Calculated properties

DFT (PBEsol) gives a (110) slab of Cl1 F1 Li2 (P4/mmm) (21.2-Å-thick slab) (remark: doubtful: the cells may differ in a second way, such as a distortion that only some of them made, so their differences needn't come from the stated change) a calculated band gap of 6.23 eV. DFT-LDA gives a (010) slab of Mg1 O2 Zn1 (Pmc21) (11.2-Å-thick slab) a calculated band gap of 1.88 eV. Measurements on Mg0.5Zn0.5O (alloy) find a band gap of 4.5 eV (film, metastable solid solution).